DFT results

According to transition-state theory on optB88-vdW//r2SCAN+rVV10 (no better than guessing on published processes), the initial uptake of bis(ethylbenzene)molybdenum with no inhibitor on clean molybdenum (110) versus OH-terminated amorphous InGaZnO4 (6.9 OH/nm²) (precursor pressure of 10 Pa) (remark: r2SCAN+rVV10 missed its lab check on sticking probabilities; first steps on ideal surfaces, not a film's selectivity; one patch of a glass that a learned potential made; the limits are for a further step that takes 1 s or no time; the slab has a lower form; this approach missed its lab check on selectivity; uptake on InGaZnO4 may be too low; uptake on Mo(110) may be too high) has a lower limit of log10 of the uptake-rate ratio Mo(110)/InGaZnO4 at 150 °C of 0.0, a lower limit of log10 of the uptake-rate ratio Mo(110)/InGaZnO4 at 250 °C of 0.0, an upper bound on log10 of the uptake-rate ratio, Mo(110) to InGaZnO4, at 150 °C of 4.4 and an upper bound on log10 of the uptake-rate ratio, Mo(110) to InGaZnO4, at 250 °C of 4.5.